Formula; Space group; Case; Theory; Remark; DOS within ~0.2 eV of EF [states/eV per atom]
Pt (platinum); -; (001) face, t_film = 6.0 Å; rVV10; -; 1.895
NaCl-type thorium monoantimonide (001) surface; -; t_film = 9.4 Å; DFT-PBEsol; -; 0.612
ScNbGa2 (110) surface; P4/mmm, No. 123; t_film = 8.2 Å; DFT-PBE; -; 0.766
β-tungsten (111) surface; -; t_film = 8.4 Å; DFT-PBE; -; 0.900
Ta2PdS6; C2/m; sheet, 2 layers; DFT (LDA); -; 0.156
RuRh (11-20) surface; R-3m, No. 166; t_film = 5.4 Å; DFT (r2SCAN); -; 1.515
MgAg2; -; (001) film, thickness ≈ 10 Å, indexed as {0001} in the underlying hexagonal cell, Hg substituted for the outermost Ag; DFT-PBEsol; doubtful: the cells may differ in a second way, such as a distortion that only some of them made, so their differences needn't come from the stated change; 0.341
MgIn3 (100) surface; I4/mmm, No. 139; t_film = 4.6 Å; DFT (r2SCAN); -; 0.610
PtPdSi2; Pmc21; (010) surface, 6.0 Å film; DFT (r2SCAN); -; 0.436
PtNiGe; Pmmn; (010) surface, 11.0 Å film; DFT (r2SCAN); -; 0.541
rock-salt HfN; Fm-3m; (001) surface, 9.0 Å film; DFT-PBE; -; 0.438
CuSeS (100) surface; Pca2_1, No. 29; t_film = 6.0 Å; WC; -; 0.892
TaW; Cmmm; (010) surface, 9.1 Å film; DFT-PBEsol; -; 0.773
WIrO4 (010) surface; Cmmm, No. 65; t_film = 6.7 Å; DFT-PBE; -; 0.806
Pt3Se4Te2 (010) surface; C2/m, No. 12; t_film = 5.8 Å; DFT-PBEsol; -; 0.409
Ni2InSb (100) surface; Pmn2_1, No. 31; t_film = 3.8 Å; DFT (r2SCAN); -; 0.691